In2Al5P4Sb3 (space group #8); PET-OMat-S+D3(BJ) (machine-learned potential); bulk modulus B0: 64 GPa
HfTiRu6C (hafnium titanium ruthenium carbide) (space group #216); DFT-PBEsol; theoretical VBM–CBM gap: 0.00 eV
VCrIrSi (vanadium chromium iridium silicide) (space group #216), (110)-oriented surface, d_slab = 8.2 Å; DFT-PBEsol; surface energy σ: 2.53 J m⁻²
anticotunnite magnesium silicide(010) slab, d_slab = 6.3 Å; DFT-PBEsol; surface energy σ: 1.03 J m⁻²
L12 TaCo3 (space group #221), As substituting for Ta (As(Ta)), 1 out of 8; DFT-r2SCAN; N(E) within ~0.4 eV of EF: 0.825 states/eV per atom
BaMg4Ge3 (space group P4/mmm), neutral Mg vacancy, 32-atom cell; BEEF-vdW; N(E) within ~0.4 eV of EF: 0.234 states/eV per atom
K2CuNbSe4 (potassium copper niobium selenide) (space group #70), (010)-oriented surface, d_slab = 6.7 Å; DFT-HSE06; surface energy σ: 0.16 J m⁻²
Ta3AlB8 (tantalum aluminum boride) (space group #191); DFT-r2SCAN (remark: doubtful: the average over energy may be far from the value at the Fermi level itself, and can even change the other way); N(E) within ~0.4 eV of EF: 0.226 states/eV per atom
Eu3Bi2S4F4 (space group I4/mmm), sheet, 2 layers; BEEF-vdW; E_vac − EF: 3.44 eV
rock-salt GaTe (space group Fm-3m), Pt substituting for Ga, 1 in 27; r2SCAN+SOC (remark: doubtful); N(E) within ~0.4 eV of EF: 0.407 states/eV per atom
gamma-Ni31Si12; DFT-PBEsol; N(E) within ~0.4 eV of EF: 0.690 states/eV per atom
Au-Cu compound AuCu4 (space group #139), (110)-oriented surface, d_slab = 7.7 Å; DFT-HSE06; E_vac − EF: 4.61 eV
Sr2ZnPAs, (100) film, about 14 Å thick (on the ordered crystal's own axes), with Bi for the outermost P; DFT-r2SCAN; E_vac − EF: 3.24 eV
Ni-Zn-Ga compound Ni9ZnGa2 (space group #123), neutral Ga antisite on the Ni site (Ga(Ni)) (site 3 of 4), supercell size: 48 atoms; DFT-r2SCAN; N(E) within ~0.4 eV of EF: 0.707 states/eV per atom; DOS spin polarization near EF: -48.41 %; net μ_spin per cell: 11.36 μ_B; largest atomic spin magnetic moment: 0.530 μ_B
MgZnO2 (magnesium zinc oxide) (space group #26), P substituting for O (P(O)) (next to 3 Mg and 1 Zn), 1 out of 16; MS-PBEl (remark: doubtful: it includes the strain energy of another functional's geometry); ΔE_sub: 6.59 eV
CaIn2Ga2 (space group I4/mmm), (100) surface, 9.1 Å film; mTASK; N(E) within ~0.2 eV of EF: 0.408 states/eV per atom